Computed values

With r²SCAN+rVV10, we obtain for m-HfO₂ (P21/c) with Si on 6.25% of cation sites, arranged so the dopants fill neighbouring cation planes in turn, the planes normal to the polar phase's b axis (Hf₃₀Si₂O₆₄ periodic cell, no epitaxial constraint, relaxed lattice) a mean Si charge state from Bader partitioning, positive for electron loss of 3.29 e, a mean Hf charge state from Bader partitioning, positive for electron loss of 2.72 e and a mean O charge state from Bader partitioning, positive for electron loss of -1.38 e.
Calculations on ZrO₂ with the monoclinic P21/c structure and 6.25% cationic substitution by Si (lattice-matched to the polar phase's (001) plane under -2% biaxial strain, own minimum-energy orientation, cation disorder from a single Zr₃₀Si₂O₆₄ SQS) with r²SCAN+rVV10 (remark: the monoclinic phase is strongly distorted) yield a mean Si charge state from Bader partitioning, positive for electron loss of 3.30 e, a mean Zr charge state from Bader partitioning, positive for electron loss of 2.68 e and a mean O charge state from Bader partitioning, positive for electron loss of -1.36 e.